Computed values

triclinic C$_6$H$_{12}$N$_2$O$_7$P$_2$ [P$\bar{1}$]
functional: r²SCAN+rVV10
formation energy: -0.9 eV per atom

monoclinic ordered Rb$_{0.5}$K$_{0.5}$FeI$_4$ [C2/m]
functional: r²SCAN+U+rVV10
formation energy: -0.7 eV per atom

monoclinic K$_3$MnPu$_2$Se$_6$ [C2/m]
functional: r²SCAN+rVV10
formation energy: -1.6 eV per atom

tetragonal Nb$_2$RhPt [I4/mmm]
functional: r2SCAN
formation energy: -0.6 eV per atom